| Compound | System | Method | Result |
|---|---|---|---|
| bare wurtzite ZnO(10-10) | ordered monolayer of the thiol C6H6S (R-SH → RS* + H*, R = phenyl, H* on a surface anion), surface density 3.98 molecules per nm², 2 in each cell | rev-vdW-DF2 | ⟨N_bonds⟩ (molecule–surface) 2 per molecule; average length of the bonds between the molecule's sulfur and surface zinc 2.46 Å |
| adsorbate-free Rh(111) surface | ordered monolayer of the phosphonic acid C6H7O3P (R-PO(OH)2 → RPO3* + H2, R = phenyl), surface density 4.6 molecules per nm², 2 in each cell | rev-vdW-DF2 | ⟨N_bonds⟩ (molecule–surface) 3 per molecule; average length of the bonds between the molecule's oxygen and surface rhodium 2.03 Å |